We ran RPBE on r²SCAN geometries on vacancy-assisted Mo migration in cobalt disilicide (Fm$\bar{3}$m) (substitutional on the Co site, paired with V_Co) (remark: not checked against measurements; a structure wasn't relaxed in its final electronic state) and found that its impurity–vacancy binding energy (positive if attractive) is 0.81 eV.
When the reaction Si-H + H2 → Si-H + H2 of one molecule with one Si-H bond in SiN:H (amorphous, H content 20 at.%, model Si$_{44}$N$_{62}$H$_{26}$) (at one 1.47 Å Si–H bond selected for a low product energy, attacked Si coordinated by 1 H and 3 N, leaving H by 1 Si) is calculated with PBE0-D3(BJ) on r²SCAN+rVV10 geometries (remark: the glass is a bond-switching model), the calculated band gap E$_g$ at Γ of the pristine host (no molecule present) is 5.73 eV, the calculated band gap E$_g$ of the simulation cell (Γ point, pre-reactive complex) is 5.87 eV, the calculated electronic gap of the cell at k = 0 in the transition state (TS) is 5.62 eV and the calculated band gap E$_g$ of the simulation cell (Γ point, product) is 5.73 eV.
When a 4-atom Sb cluster on a single sheet of h-BN (prior to any reaction with the substrate) is calculated with HSE06+D3(BJ)//r²SCAN+rVV10 (remark: the same calculation in r2SCAN+rVV10 missed its lab check), the energy of the heaped or upright form less the flat-lying form is -1.68 eV.
When the etch step *AlCl2 + *Cl → AlCl3(g) (the Al is an adatom, and takes Cl from the terrace) on NiAl(110) with 6.5 Cl per nm² on its terrace (0.92 nm² cell) is calculated with r²SCAN+rVV10 (remark: not checked against measurements), the energy change on desorption of the gaseous product is 1.80 eV and the energy to desorb the gaseous product from its lowest-energy adsorbed form found is 2.28 eV.